Computed values

Calculations on the (0 1 0) surface of Y₄ZnGa₃ (space group Imm2) (8.6 Å thick layer) with MACE-MPA-0 (machine-learned potential) yield a surface energy of 1.2 J/m2.

With PET-OMat-S (machine-learned potential), we obtain for the (101̄0) surface of PdPtSb₂ (space group P3̄m1) (7.1 Å thick layer) a surface energy of 0.6 J/m2.

Calculations on a neutral gallium-on-phosphorus antisite (GaP) (site 3 of 5) in Ga₄BP₅ (space group R3m) (40-site supercell) with DFT (r2SCAN) yield a mean outward shift of the defect site's first shell of neighbours of 0.085 Å and a largest shift of a host atom of 0.123 Å.

Calculations on the (112̄0) surface of InAlPSb (space group R3m) (10.5 Å thick layer) with DFT (r2SCAN) yield an ionization energy of 4.9 eV.

With hybrid DFT (HSE06), we obtain for the (1 1 0) surface of Fe₃Pd₅ (space group P4/mmm) (7.6 Å thick layer) (remark: doubtful: it includes the strain energy of another functional's geometry) a surface energy of 1.5 J/m2.

Calculations on La substituting for Ba in BaPdNiZn (space group R3m) (1 in 8) with hybrid DFT (HSE06) yield a density of states within about 0.4 eV of the Fermi level of 0.369 states/eV per atom.

With DFT (PBEsol), we obtain for the (1 0 1) surface of La₂Hf₂O₅Se₂ (space group I4/mmm) (12.0 Å thick layer) a surface energy of 0.9 J/m2.

Calculations on HfAgZn₁₄ (space group Amm2) with OFR2 yield a density of states within about 0.4 eV of the Fermi level of 0.296 states/eV per atom.

With DD-r2SCANH, we obtain for Te substituting for Se in AgAlSnSe4 (space group I-4) (1 in 20) a theoretical widest gap near the Fermi level of 2.310 eV and a theoretical gap between filled and empty levels of 2.310 eV. In experiments on undoped AgAlSnSe4 (tetragonal), the band gap is 1.85 eV.

With DFT (PBEsol), we obtain for the (1 0 1) surface of Rh₄Pt₅Zn (space group P4/mmm) (10.8 Å thick layer) a work function of 5.0 eV.

Calculations on gold replacing copper (AuCu) in copper(II) tantalate (space group Imm2) (on 1 of 4 sublattice sites) with DFT (r2SCAN) yield a largest spin moment on one atom of 0.649 μB.

With DFT (r2SCAN), we obtain for the (0 1 0) surface of alumina (space group C2/c) (5.7 Å thick layer) an ionization energy of 7.3 eV.